Within transition-state theory on r²SCAN+rVV10 (no better than guessing on published processes), the initial uptake of (cyclopentadienyl)trimethoxohafnium with no inhibitor on bare Cu(111) versus AlN(0001), with NH2 on three in four of the top Al atoms and NH3 on the rest (precursor at 10 Pa) (remark: this method missed its lab check on sticking probabilities; first steps on ideal surfaces, not a film's selectivity; the limits are for a further step that takes 1 s or no time; this approach missed its lab check on selectivity; uptake on AlN may be too low) is found to have a lower bound on log10 of the ratio of uptake rates, Cu(111) to AlN, at 150 °C of 13.5, a lower bound on log10 of the ratio of uptake rates, Cu(111) to AlN, at 250 °C of 8.9, a lower bound on log10 of the ratio of uptake rates, Cu(111) to AlN, at 350 °C of 6.7, an upper bound for the uptake rate on Cu(111) relative to that on AlN, as log10, at 150 °C of 15.0, an upper bound for the uptake rate on Cu(111) relative to that on AlN, as log10, at 250 °C of 12.7 and an upper bound for the uptake rate on Cu(111) relative to that on AlN, as log10, at 350 °C of 10.9.